{"formula": "NiSc", "sg": "Pm3̄m", "xc": "r2SCAN", "average DOS within approximately ±0.4 eV of the Fermi level [states/eV per atom]": 0.647}
{"formula": "TiScN₂", "sg": "P4/mmm", "xc": "PBEsol", "average DOS within approximately ±0.4 eV of the Fermi level [states/eV per atom]": 0.277, "modulus of rigidity (Hill average) [GPa]": 191.4, "Young's modulus (Voigt–Reuss–Hill average) [GPa]": 458.6, "maximum phonon frequency at Γ (simulation cell) [cm^-1]": 606.3, "energy relative to the composition-weighted average of TiN and ScN in their Fm3̄m forms [meV per atom]": 25.54, "ν_VRH": 0.198}
{"formula": "Rh₂AlSc", "sg": "P4/mmm", "xc": "LDA", "average DOS within approximately ±0.4 eV of the Fermi level [states/eV per atom]": 0.214}
{"formula": "pyrite-type Bi₂Pt", "sg": "Pa3̄", "xc": "PBE", "remark": "doubtful", "average DOS within approximately ±0.4 eV of the Fermi level [states/eV per atom]": 0.331}